With r²SCAN, we obtain for TiCu4Cd (F-43m) (on the lattice of ZrCu4Cd) a bulk modulus B_0 of 109 GPa.